Simulation summary

According to r2SCAN, Sc2MoB6 (R-3m) has a volume of 9.3 Å³/atom.

According to RPBE, LiOsWO6 (P321, no. 150) (compare: mixture) has a volume in RPBE of 10.75 Å³ per atom, a formation energy in RPBE of -1.506 eV per atom and a largest moment on an atom in RPBE of 0.83 μB.

At the r2SCAN level, TiNbGa2 (I4/mmm) shows a density of 7.35 g/cm³, an energy above competing phases of 34 meV/atom, a cohesive energy of 4.65 eV/atom and a states at Fermi level of 0.46 per eV per atom.

At the PBE level, TiSb2 (I4/mcm, no. 140) shows a shear modulus of 54 GPa and a Young's modulus of 134 GPa.

At the r2SCAN level, Ba3NiTa2O9 (P-3m1, no. 164) shows a formation energy of -3.05 eV/atom.

According to r2SCAN, LiCa2FeN2 (I-42m, no. 121) has a density of 3.03 g/cm³, an energy above competing phases of 16 meV/atom and a cohesive energy of 4.08 eV/atom.

According to HSE06, CuBe2AlSe4 (P2221, no. 17) has a calculated least direct gap of 2.79 eV, a density of 4.54 g/cm³ and an energy above competing phases of 32 meV/atom.

At the PBE level, LiCoMnO4 (Imma, no. 74) shows a density of 4.62 g/cm³, an energy above competing phases of -33 meV/atom and a cohesive energy of 4.93 eV/atom.

At the r2SCAN+D4 level, Si2H3ClF4 (R3m) shows a formation energy of -1.86 eV/atom.

According to HSE06, Hg2O (P2/c) has a calculated band gap of 0.00 eV.

At the r2SCAN+rVV10 level, K2ReF6 (P-3m1, no. 164) shows a largest atomic moment of 1.46 μB, a magnetisation of 0.00 T and a lead of parallel spins over the best other order of -2 meV per magnetic atom.

According to r2SCAN+U, CoSnF7 (Cmcm, no. 63) has a volume of 13.4 Å³/atom.

At the HSE06 with spin-orbit coupling level, Cu2SiTe3 (Imm2) shows a narrowing of HSE06's band gap by spin-orbit coupling of 0.00 eV.

At the optB86b-vdW level, PbHgF4 (I41/amd, no. 141) shows a formation energy of -1.97 eV/atom.

According to PBEsol+U+V, orthorhombic perovskite YCoO3 (element: Co) has a mean U by linear response of 8.56 eV, a mean V to the ligands by linear response of 1.18 eV and a d share of the valence-band top by PBEsol+U+V of 8 %.

According to r2SCAN+rVV10, BeHBr (P21/c, no. 14) has a calculated band gap of 5.24 eV.